Computed values

AuAlPCl (R3m)
functional: PBE+D3(BJ)
electronic DOS in a window of about ±0.2 eV centered on the Fermi energy: 0.254 states/eV per atom
mean Fermi velocity ⟨v$_F$⟩: 4.605 10⁵ m/s

W$_2$MoCrC$_4$ (Pmm2)
functional: DFT-PBE
electronic DOS in a window of about ±0.2 eV centered on the Fermi energy: 0.216 states/eV per atom

BiSb$_3$Se$_2$Te$_4$ (Imm2), at 0.5 GPa
functional: TPSS
electronic DOS in a window of about ±0.2 eV centered on the Fermi energy: 0.571 states/eV per atom

ordered In$_{0.5}$Ga$_{0.5}$P (R-3m)
functional: DFT-PBE
electronic DOS in a window of about ±0.2 eV centered on the Fermi energy: 0.530 states/eV per atom
mean Fermi velocity ⟨v$_F$⟩: 6.947 10⁵ m/s